Simulation summary

[hybrid DFT (HSE06)] CdCuAgSiTe4 (I-4, No. 82): computed widest gap near the Fermi level = 1.177 eV, computed gap between filled and empty levels = 1.177 eV
[DFT (r2SCAN)] RhPdZnAl (P4mm), (110) surface, 4.3 Å film: mean distance to the nearest neighbour = 2.533 Å, distance between the film's outermost nuclei = 2.272 Å, shortest distance between two atoms = 2.478 Å
[DFT (r2SCAN)] Si7Ge4Sn3 (Cm, No. 8), V(Si)× center (site 3 of 7), 42-atom cell: mean outward shift of the defect site's first shell of neighbours = -0.450 Å, largest shift of a host atom = 2.041 Å
[DFT (PBEsol)] Lu2S2Te (Immm, No. 71) (remark: doubtful: it relaxed to a cell whose proportions differ from the given one's by over 8%): computed band gap = 1.40 eV
[DFT (r2SCAN)] Ca2Pd6Ga (C2/m), (001) surface, 5.9 Å film: density of states within about 0.2 eV of the Fermi level = 0.279 states/eV per atom
[PET-MAD-S 1.6 (machine-learned potential)] Zn3BeSe2S2 (Cmm2, No. 35): volume = 19.7 Å³/atom
[r²SCAN+SOC] Ca4Sr3Ba2(100) (C2/m, No. 12), 8.3 Å film: work function = 2.56 eV
[DFT (PBEsol)] Pt12Al3Ga (P-42m): computed band gap = 0.00 eV